DFT results

shorted thin-film capacitor of wurtzite-structured Al0.67Sc0.33N(0001) with Ti-terminated TiN(111) as top and bottom electrodes, 8 cation planes thick, ordered alloy with zigzag chains of the rarer cation, rock-salt TiN strained to fit the film, abrupt single-domain model, polarized from bottom to top, with one added H atom in the layer of cation plane 5 from the bottom, one per 55 Å², neutral cell, planes counted from the interface that the polarization points away from
functional: r2SCAN+rVV10
remark: not checked against measurements; the electrode is strained by up to 5.6%
band shift due to the defect at cation plane 7, relative to EF: -0.37 eV
band shift due to the defect at cation plane 8, relative to EF: -0.18 eV